Within HSE06, the O_i defect in ferroelectric orthorhombic hafnium oxide (M_tot = 0 μ_B at q = +2, M_tot = 1 μ_B at q = +1, metastable state at q = +1) (remark: a lower electronic state was found; one charge is never the lowest (negative U); the carrier changes its orbital on the way; such barriers missed their lab check, and real ones can be far lower) is found to have a Marcus barrier for conduction-band electron capture by the +2 charge state of 0.11 eV, a classical h⁺ capture barrier (CCD curve crossing, q_initial = +1) of 0.03 eV and a Marcus barrier height for hole trapping at the defect with charge +1 of 0.06 eV.
Al on C's site in C in Fd-3m (net spin 1 μB at charge 0 and 0 μB at charge -1) was studied in r2SCAN (remark: from an extrapolated curve; such barriers missed their lab check, and real ones can be far lower), where its Marcus barrier height for hole trapping at the defect with charge -1 equals 0.77 eV.
Te on O's site in bixbyite In2O3 in Ia-3 (net spin 1 μB at charge +5 and 0 μB at charge +4) was studied in DD-r2SCAN (remark: one charge is never the lowest (negative U); it has rearranged away from the named sites; an unsure charge correction; such barriers missed their lab check, and real ones can be far lower), where its Marcus barrier for conduction-band electron capture by the +5 charge state equals 0.65 eV.
Within HSE06, V_Ga-Mg_Ga in β-gallium oxide in C2/m (4-fold O-coordinated Ga site (mean distance 1.84 Å) and 6-fold O-coordinated Ga site (mean distance 2.00 Å), total magnetic moment 2 μB for q = -2 and 1 μB for q = -3, metastable configuration for q = -2) (remark: the pair isn't bound at some charges; an unsure charge correction; the carrier changes its orbital on the way; its two charges lie on unlike sites; such barriers missed their lab check, and real ones can be far lower) is found to have a Marcus barrier for conduction-band electron capture by the -2 charge state of 0.20 eV.
Within DD-r2SCAN, V_C-P_C in 4H-silicon carbide (on two quasi-cubic C lattice sites, total spin moment 0 μB in the +3 charge state and 1 μB in the +2 charge state) (remark: the pair isn't bound at some charges; such barriers missed their lab check, and real ones can be far lower) is found to have a Marcus barrier for conduction-band electron capture by the +3 charge state of 1.62 eV, a classical h⁺ capture barrier (CCD curve crossing, q_initial = +2) of 0.08 eV and a Marcus barrier height for hole trapping at the defect with charge +2 of 0.07 eV.
Within HISS, H_i-W_Hf in ordered Hf0.5Zr0.5O2 in Pc (total magnetization (μB): 0 for q = +3, 1 for q = +2) (remark: the pair isn't bound at some charges; such barriers missed their lab check, and real ones can be far lower) is found to have a Marcus barrier for conduction-band electron capture by the +3 charge state of 1.07 eV.
The Ru_Ti defect in rutile (titanium dioxide) (total magnetization (μB): 1 for q = +3, 2 for q = +2) was studied in HISS (remark: the carrier changes its orbital on the way; depends on the cell's size; such barriers missed their lab check, and real ones can be far lower), where its Marcus barrier for conduction-band electron capture by the +3 charge state equals 2.44 eV.
Within HISS, the Si_Al defect in sapphire (alumina) (total magnetization (μB): 0 for q = -1, 1 for q = -2) (remark: it has rearranged away from the named sites; from an extrapolated curve; such barriers missed their lab check, and real ones can be far lower) is found to have a Marcus barrier for conduction-band electron capture by the -1 charge state of 0.28 eV.
Within r2SCAN, Ti_Si-Mg_Si in β-silicon nitride (M_tot = 0 μ_B at q = 0, M_tot = 1 μ_B at q = -1, metastable state at q = -1) (remark: the spin is unsure; one vibration describes it poorly; the carrier changes its orbital on the way; from an extrapolated curve; such barriers missed their lab check, and real ones can be far lower) is found to have a Marcus barrier height for hole trapping at the defect with charge -1 of 0.84 eV.
F_i-Bi_Si in diamond cubic silicon in Fd-3m (total magnetization (μB): 0 for q = +2, 1 for q = +1) was studied in r2SCAN (remark: one charge is never the lowest (negative U); the pair isn't bound at some charges; from an extrapolated curve; such barriers missed their lab check, and real ones can be far lower), where its Marcus barrier for conduction-band electron capture by the +2 charge state equals 0.17 eV and its Marcus barrier height for hole trapping at the defect with charge +1 equals 0.50 eV.
Al on Si's site next to C on Si's site in alpha-quartz SiO2 in P3221 (net spin 1 μB at charge 0 and 0 μB at charge -1) was studied in DD-r2SCAN (remark: the carrier changes its orbital on the way; one vibration describes it poorly; such barriers missed their lab check, and real ones can be far lower), where its Marcus barrier height for hole trapping at the defect with charge -1 equals 0.23 eV.
Within HSE06, the Ti_Mg defect in magnesium oxide in Fm-3m (total magnetization (μB): 0 for q = +2, 1 for q = +1) (remark: the carrier changes its orbital on the way; such barriers missed their lab check, and real ones can be far lower) is found to have a Marcus barrier for conduction-band electron capture by the +2 charge state of 0.91 eV, a classical h⁺ capture barrier (CCD curve crossing, q_initial = +1) of 0.68 eV and a Marcus barrier height for hole trapping at the defect with charge +1 of 0.60 eV.